Calculations on C5Si2TiW2 (P3m1) with HSE06 yield a D(E) averaged from about 0.2 eV below to about 0.2 eV above E_F of 0.365 states/eV per atom.

With optB88-vdW, we obtain for AsMgRu (P-62m) a D(E) averaged from about 0.2 eV below to about 0.2 eV above E_F of 0.440 states/eV per atom.